First-principles data

Calculations on Cl transfer from adsorbed Al(CH$_{3}$CH(CH$_{2}$)CH$_{3}$)3Cl to the Al-terminated Al$_{3}$Ta(110) surface to leave adsorbed Al(CH$_{3}$CH(CH$_{2}$)CH$_{3}$)3 with harmonic transition-state theory on RPBE//rev-vdW-DF2 yield a lg(k$_{fwd}$/s⁻¹) at 200 °C of 9.1, a lg(k$_{fwd}$/s⁻¹) at 300 °C of 9.8, a lg(k$_{fwd}$/s⁻¹) at 400 °C of 10.3 and a lg(k$_{rev}$/s⁻¹) at 300 °C, site-normalised, unit coverages of 13.1.
With optB88-vdW//rev-vdW-DF2, we obtain for SiBr$_{3}$N(CH$_{3}$)$_{2}$ bound to the Si-terminated (210) face of TiSi (unit cell with b < c < a) (remark: the same calculation in rev-vdW-DF2 missed its lab check) a binding energy to the surface (negative if bound) of -1.15 eV and a formation energy referenced to gas-phase CH$_{4}$, NH$_{3}$, SiH$_{4}$, HBr and H$_{2}$ of -2.23 eV.
With r2SCAN+rVV10//rev-vdW-DF2, we obtain for OSiO_ad → SiO_ad + O_ad on Al-terminated γ-TiAl (110) (remark: the same calculation in rev-vdW-DF2 missed its lab check; the slab's lower magnetic state isn't used) an energy barrier for the surface reaction from the adsorbed initial state of 0.36 eV.
Calculations on a vacancy of Hf in monoclinic HfO2 (P21/c) (charge -1, spin 1/2, about C1 symmetry, nucleus: Hf with 7 O at 2.04 to 2.36 Å, 3.3 Å from the atom with the most spin) with DD-PBE0 on HSE06 geometries (remark: the state is in doubt) yield an atomic spin population (Voronoi partitioning) of -0.001 electrons.